Computed values

- sinoite (Si2N2O), vacancy–aluminum complex (v_N–Al_Si), charge 0, C1 symmetry, atom: the defect's Al, with 1 O and 2 N as neighbours: PBEsol at r²SCAN's lattice Einstein wavenumber ν̃_E in the stiffest direction with the remaining atoms held fixed 624 1/cm
- diamond (C), tin–boron complex (Sn_C–B_C), charge +1, C3v symmetry, atom: the defect's B, with 3 C and 1 Sn as neighbours: PBEsol at r²SCAN's lattice Einstein wavenumber ν̃_E in the stiffest direction with the remaining atoms held fixed 991 1/cm
- wurtzite ZnO in P63mc, F on O's site next to Na on Zn's site, charge 0, Cs symmetry, atom: the defect's Na, with 3 O and 1 F as neighbours: r2SCAN meta-GGA Einstein wavenumber ν̃_E in the stiffest direction with the remaining atoms held fixed 291 1/cm, Einstein-oscillator wavenumber ν̃_E for one atom vibrating along its second-stiffest axis in an otherwise rigid lattice 276 1/cm, lowest principal Einstein frequency of the atom with the rest of the lattice held fixed 258 1/cm
- c-In2O3, chlorine replacing oxygen (Cl_O), charge +1, C1 symmetry, atom: the defect's Cl, with 4 In and 4 O as neighbours: RPBE at r²SCAN's lattice Einstein wavenumber ν̃_E in the stiffest direction with the remaining atoms held fixed 375 1/cm
- HfZrO4 in Pc, C on O's site next to Y on Zr's site, polar orthorhombic phase, Hf and Zr in alternate (001) planes, charge +2, at a 4-fold site of O, C1 symmetry, atom: the defect's C, with 2 O, 1 Hf and 2 Zr as neighbours: r2SCAN meta-GGA Einstein wavenumber ν̃_E in the stiffest direction with the remaining atoms held fixed 866 1/cm, Einstein-oscillator wavenumber ν̃_E for one atom vibrating along its second-stiffest axis in an otherwise rigid lattice 824 1/cm, lowest principal Einstein frequency of the atom with the rest of the lattice held fixed 495 1/cm
- 4H-SiC in P63mc, P on C's site next to a vacancy of C, 4H polytype, charge -1, C1 symmetry, atom: the defect's P, with 4 Si as neighbours: r2SCAN meta-GGA (remark: the structure may be metastable in r2SCAN) Einstein wavenumber ν̃_E in the stiffest direction with the remaining atoms held fixed 470 1/cm, Einstein-oscillator wavenumber ν̃_E for one atom vibrating along its second-stiffest axis in an otherwise rigid lattice 451 1/cm, lowest principal Einstein frequency of the atom with the rest of the lattice held fixed 397 1/cm
- zinc-blende GaP in F-43m, Cd on Ga's site next to O on P's site, charge 0, C3v symmetry, atom: the defect's O, with 3 Ga and 1 Cd as neighbours: r2SCAN meta-GGA Einstein wavenumber ν̃_E in the stiffest direction with the remaining atoms held fixed 346 1/cm, Einstein-oscillator wavenumber ν̃_E for one atom vibrating along its second-stiffest axis in an otherwise rigid lattice 346 1/cm, lowest principal Einstein frequency of the atom with the rest of the lattice held fixed 290 1/cm
- h-BN, carbon–carbon complex (C_B–C_B), at the measured lattice, charge +1, C2v symmetry, atom: the other of the defect's two C, with 3 N as neighbours: RPBE Einstein wavenumber ν̃_E in the stiffest direction with the remaining atoms held fixed 1167 1/cm
- bixbyite Y2O3, nitrogen–aluminum complex (N_O–Al_Y), charge -1, C1 symmetry, atom: the defect's Al, with 3 O and 1 N as neighbours: r2SCAN meta-GGA Einstein wavenumber ν̃_E in the stiffest direction with the remaining atoms held fixed 424 1/cm, Einstein-oscillator wavenumber ν̃_E for one atom vibrating along its second-stiffest axis in an otherwise rigid lattice 393 1/cm, lowest principal Einstein frequency of the atom with the rest of the lattice held fixed 369 1/cm
- C-type Sc2O3, hydrogen–magnesium complex (H_i–Mg_Sc), charge 0, C1 symmetry, atom: the defect's Mg, with 1 H and 6 O as neighbours: r2SCAN meta-GGA Einstein wavenumber ν̃_E in the stiffest direction with the remaining atoms held fixed 358 1/cm, Einstein-oscillator wavenumber ν̃_E for one atom vibrating along its second-stiffest axis in an otherwise rigid lattice 335 1/cm, lowest principal Einstein frequency of the atom with the rest of the lattice held fixed 310 1/cm